We ran r2SCAN+rVV10 with HSE06 band edges on MgAl2S4 on HfS2 (remark: this method failed a lab check: barrier for holes) and found that its VBO (HfS2 relative to MgAl2S4) is -0.941 eV.

When the cubic cesium lead bromide (100)/RbDyO2(0001) interface is calculated with r2SCAN+rVV10 with HSE06 band edges (remark: 4f levels left out), the VBO (CsPbBr3 relative to RbDyO2) is -1.26 eV and the CBO (CsPbBr3 relative to RbDyO2) is -5.28 eV.

We ran r2SCAN+rVV10 on gallium fluoride (01-12) on top of ferroelectric orthorhombic hafnium oxide (100) and found that its work of separation (WoS) is 2.23 J m⁻², its smallest cross-interface atomic separation is 1.89 Å and its dipole-induced potential shift at the interface is 2.44 eV.

When Hg0.25Zn0.25Mg0.5Se/MgSe0.6875S0.3125, pseudomorphic on InP(110) is calculated with HSE06 + spin-orbit coupling, the CBO (MgSe0.6875S0.3125 relative to Hg0.25Zn0.25Mg0.5Se) is 0.865 eV, the VBO (Hg0.25Zn0.25Mg0.5Se relative to MgSe0.6875S0.3125) is 0.768 eV, the calculated energy gap of Hg0.25Zn0.25Mg0.5Se is 1.98 eV and the calculated energy gap of MgSe0.6875S0.3125 is 3.61 eV.

When titanium aluminide (110) on top of MgBe2N2(10-11) is calculated with r2SCAN+rVV10, the smallest cross-interface atomic separation is 2.17 Å and the dipole-induced potential shift at the interface is 1.76 eV.

When tetragonal germanium dioxide (110) on top of rhodium(III) sulfide (100) is calculated with r2SCAN+rVV10, the work of separation (WoS) is 0.899 J m⁻², the smallest cross-interface atomic separation is 1.65 Å and the dipole-induced potential shift at the interface is 0.799 eV.

We ran r2SCAN+rVV10 on P-6m2 NbN(10-10) on R-3m Bi2Se3(0001) (remark: this method failed a lab check: work of separation) and found that its work of separation (WoS) is 0.332 J m⁻².

When F-43m SiGe(110) on Pnma CaTiO3(001) is calculated with r2SCAN+rVV10 with HSE06 band edges, the VBO (SiGe relative to CaTiO3) is 3.85 eV and the CBO (SiGe relative to CaTiO3) is 0.931 eV.

We ran r2SCAN meta-GGA on rhombohedral LaWN3 and found that its energy released on reaction with solid Cu is 0.00 eV per Cu atom and its weight gain in the first step of copper uptake is 0.0 %.

We ran r2SCAN+rVV10 on potassium cuprate(III) (010) on top of barium tritelluride (100) and found that its work of separation (WoS) is 0.139 J m⁻², its smallest cross-interface atomic separation is 3.50 Å and its dipole-induced potential shift at the interface is -1.27 eV.

When tantalum hemicarbide (0001) on top of Ir2Si(001) is calculated with r2SCAN+rVV10, the work of separation (WoS) is 5.49 J m⁻², the smallest cross-interface atomic separation is 2.52 Å and the Φ(Ta2C) − Φ(Ir2Si) is -0.0215 eV.

We ran r2SCAN+rVV10 with HSE06 band edges on platinum(001) bonded to alumina(100) (β-gallia structure) and found that its n-SBH is 3.63 eV.

We ran r2SCAN+rVV10 with HSE06 band edges on the cobalt disilicide (111)/AlGaAs2(112) [zincblende (110)] contact (remark: this method failed a lab check: a barrier's change between two metals on one substrate) and found that its n-SBH is 0.663 eV and its p-SBH is 1.09 eV.

We ran r2SCAN+rVV10 with HSE06 band edges on the gadolinium scandate (001)/tetragonal barium titanate (110) interface (remark: 4f levels left out) and found that its VBO (GdScO3 relative to BaTiO3) is 0.404 eV and its CBO (GdScO3 relative to BaTiO3) is 3.40 eV.

When the lithium zinc phosphide (110)/lead selenide (100) interface is calculated with r2SCAN+rVV10 with HSE06 band edges, the VBO (LiZnP relative to PbSe) is 0.203 eV and the CBO (LiZnP relative to PbSe) is 1.74 eV.

When the ε-GaSe(0001)/SnSb2Te4(0001) interface is calculated with r2SCAN+rVV10 with HSE06 band edges, the VBO (GaSe relative to SnSb2Te4) is -0.677 eV and the CBO (GaSe relative to SnSb2Te4) is 0.885 eV.